Compound  System  Method  Remark  Harmonic wavenumber [cm-1]
α-cristobalite SiO₂(101) surface with 4.9 single silanol groups per nm²  band of the torsion of OH bonded to Si (mixed with the C-O stretch of O bonded to Al and C; the lower in wavenumber of 2 such; one mode per cell) at the reacting site after the step O-SiMe3* + AlMe2(OiPr) → O-AlMe(OiPr)* + SiMe4 (earlier: SiMe3(NMe2) binds at O-H and loses NMe2 as HNMe2), 1.6 nm² supercell  rev-vdW-DF2  such values missed their lab check in r2SCAN+rVV10; the product may have lower forms  935